Calculated properties

Nitrogen trapped by the boron vacancy in TiB2 (P6/mmm) was studied in RPBE on rescaled r2SCAN geometries (remark: not checked against measurements), where its log10 of the vacancies per host atom needed to trap half of the N (100 °C) equals -64.3, its log10 of the vacancies per host atom needed to trap half of the N (400 °C) equals -35.6 and its log10 of the vacancies per host atom needed to trap half of the N (800 °C) equals -22.2.